DFT results

| Compound | Space group | Theory | Remark | Magnetic moment [μB/atom] |
|---|---|---|---|---|
| YB8 | R-3m | r²SCAN | - | 0.0 |
| BaCrCl4 | I4/mcm | r2SCAN+U | - | 0.0 |
| SiPNCl6 | P-1 | r2SCAN+rVV10 | - | 0.0 |
| Li2MnCl4 | Imma | r2SCAN+U | - | 0.0 |
| LaMoZn12 | Fm-3c | r²SCAN | the magnetic order is undecided | 0.2 |
| LaCdAsO | P4/nmm | GGA-PBE | - | 0.0 |
| alpha-RbN3 | I4/mcm | r²SCAN | - | 0.0 |
| LiSO3F | R-3 | r2SCAN+rVV10 | - | 0.0 |
| ThPSe | P21/c | r2SCAN+rVV10 | - | 0.0 |
| Tl2PtBr4 | P4/mmm | r2SCAN+rVV10 | - | 0.0 |
| Li2CeAs2 | P-3m1 | GGA-PBE | - | 0.0 |
| HfTa2Ge | I41/amd | GGA-PBE | - | 0.0 |
| EuZnBi2 | I4/mmm | r2SCAN+rVV10 | - | 0.0 |
| FeO | P42/mmc | r²SCAN | - | 0.0 |
| ReNi | Pmma | GGA-PBE | - | 0.0 |
| TlSbTe2 | R-3m | GGA-PBE | - | 0.0 |